PBE+D3(BJ) run on 4H-ZnS, started as P63mc finished: calculated smallest valence-to-conduction band gap at the same k-point = 2.409 eV; vs measured: band gap = 3.85 eV (4H)
LDA run on Ba2TiSnO6 (space group P4/mmm), +2% biaxial strain in the (110) plane finished: calculated smallest valence-to-conduction band gap at the same k-point = 2.597 eV